DFT results

| Compound | Symmetry | Case | Theory | Remark | Result |
|---|---|---|---|---|---|
| trigonal Sc2C | P-3m1, #164 | nitrogen substituting for carbon (N_C), 1/9 substitution | TM | doubtful: it includes the strain energy of another functional's geometry | ΔE_sub -2.6 eV |
| tetragonal Au14ZnIn | P4/mmm, #123 | neutral boron interstitial (B_i), 32-site supercell, all Δμ = 0 relative to the elemental phases | SevenNet-0 (machine-learned potential) | - | formation energy 1.0 eV |